| Formula | Space group | Functional | Remark | Result |
|---|---|---|---|---|
| orthorhombic WHfSi₂ | Imm2 | GGA-PBEsol | - | near-Fermi-level density of states (DOS, window half-width ≈ 0.2 eV) 0.351 states/eV per atom; average Fermi velocity 5.385 10⁵ m/s; Voigt–Reuss–Hill shear modulus 47.07 GPa; Young's modulus (Voigt–Reuss–Hill average) 129.6 GPa; ħω_p (directional average) 4.473 eV; direction-averaged ρλ 15.51 10⁻¹⁶ Ω m² |
| cubic NbRu₂ | Fd-3m | SG4 | without LO-TO splitting | highest phonon wavenumber at q = 0 (without LO–TO splitting) 313 cm^-1 |